With PBEsol+U, we obtain for Gd2VAsO8 [Pmma] (2 + 2 superlattice) a largest on-site spin moment of 6.849 Bohr magnetons. Calculations on CrCu2SbTe4 [R-3m, no. 166] (1 + 1 superlattice) with HSE06 yield a largest on-site spin moment of 3.381 Bohr magnetons.